Task: estimate the G0W0 from r2SCAN (with r2SCAN's spin-orbit coupling added) result for Na2Zn2Se3 (C2/c).
Answer: computed lowest direct G₀W₀ quasiparticle gap including SOC 3.14 eV and computed energy of the minimum direct gap above E_g in G₀W₀ with SO coupling 0.00 eV

Q: What does G0W0 from r2SCAN (with r2SCAN's spin-orbit coupling added) give for cubic Na2MoO4?
A: The computed lowest direct G₀W₀ quasiparticle gap including SOC is 7.50 eV and the computed energy of the minimum direct gap above E_g in G₀W₀ with SO coupling is 0.01 eV.

Q: What does G0W0 from r2SCAN (with r2SCAN's spin-orbit coupling added) give for BiScO3 (C2/c)?
A: The computed lowest direct G₀W₀ quasiparticle gap including SOC is 4.09 eV and the computed energy of the minimum direct gap above E_g in G₀W₀ with SO coupling is 0.16 eV.

Task: estimate the G0W0 from r2SCAN (with r2SCAN's spin-orbit coupling added) result for LuWN3 (C2/c).
Answer: computed lowest direct G₀W₀ quasiparticle gap including SOC 3.33 eV and computed energy of the minimum direct gap above E_g in G₀W₀ with SO coupling 0.14 eV

Q: What does G0W0 from r2SCAN (with r2SCAN's spin-orbit coupling added) give for Ag2GeTe2S (Cmc21)?
A: The computed lowest direct G₀W₀ quasiparticle gap including SOC is 0.78 eV and the computed energy of the minimum direct gap above E_g in G₀W₀ with SO coupling is 0.14 eV.

Q: What does G0W0 from r2SCAN (with r2SCAN's spin-orbit coupling added) give for ZnGeAsP (I212121)?
A: The computed lowest direct G₀W₀ quasiparticle gap including SOC is 1.63 eV and the computed energy of the minimum direct gap above E_g in G₀W₀ with SO coupling is 0.00 eV.

Q: What does G0W0 from r2SCAN (with r2SCAN's spin-orbit coupling added) give for Mg3ZnTe4 (I-42m)?
A: The computed lowest direct G₀W₀ quasiparticle gap including SOC is 3.41 eV and the computed energy of the minimum direct gap above E_g in G₀W₀ with SO coupling is 0.00 eV.

Q: What does G0W0 from r2SCAN (with r2SCAN's spin-orbit coupling added) give for Zr3SnO8 (P-43m)?
A: The computed lowest direct G₀W₀ quasiparticle gap including SOC is 6.12 eV and the computed energy of the minimum direct gap above E_g in G₀W₀ with SO coupling is 0.05 eV.

Task: estimate the G0W0 from r2SCAN (with r2SCAN's spin-orbit coupling added) result for LN-type ZnSnO3.
Answer: computed lowest direct G₀W₀ quasiparticle gap including SOC 3.56 eV and computed energy of the minimum direct gap above E_g in G₀W₀ with SO coupling 0.00 eV

Task: estimate the G0W0 from r2SCAN (with r2SCAN's spin-orbit coupling added) result for CsAg2AuTe2 (C2/m).
Answer: computed lowest direct G₀W₀ quasiparticle gap including SOC 1.08 eV and computed energy of the minimum direct gap above E_g in G₀W₀ with SO coupling 0.00 eV

Task: estimate the G0W0 from r2SCAN (with r2SCAN's spin-orbit coupling added) result for CaMg2As2 (P-3m1).
Answer: computed lowest direct G₀W₀ quasiparticle gap including SOC 2.84 eV and computed energy of the minimum direct gap above E_g in G₀W₀ with SO coupling 0.41 eV

Q: What does G0W0 from r2SCAN (with r2SCAN's spin-orbit coupling added) give for Ca3Bi2Te6 (R-3m)?
A: The computed lowest direct G₀W₀ quasiparticle gap including SOC is 0.70 eV and the computed energy of the minimum direct gap above E_g in G₀W₀ with SO coupling is 0.00 eV.

Q: What does G0W0 from r2SCAN (with r2SCAN's spin-orbit coupling added) give for ordered Cd0.25Zn0.75Te (P-43m)?
A: The computed lowest direct G₀W₀ quasiparticle gap including SOC is 2.00 eV and the computed energy of the minimum direct gap above E_g in G₀W₀ with SO coupling is 0.00 eV.

Q: What does G0W0 from r2SCAN (with r2SCAN's spin-orbit coupling added) give for NaSrSnNbO6 (F-43m)?
A: The computed lowest direct G₀W₀ quasiparticle gap including SOC is 5.48 eV and the computed energy of the minimum direct gap above E_g in G₀W₀ with SO coupling is 0.00 eV.

Task: estimate the G0W0 from r2SCAN (with r2SCAN's spin-orbit coupling added) result for Pb3TiO6 (Cmc21).
Answer: computed lowest direct G₀W₀ quasiparticle gap including SOC 2.40 eV and computed energy of the minimum direct gap above E_g in G₀W₀ with SO coupling 0.21 eV

Q: What does G0W0 from r2SCAN (with r2SCAN's spin-orbit coupling added) give for InVO4 (Cmcm)?
A: The computed lowest direct G₀W₀ quasiparticle gap including SOC is 5.36 eV and the computed energy of the minimum direct gap above E_g in G₀W₀ with SO coupling is 0.00 eV.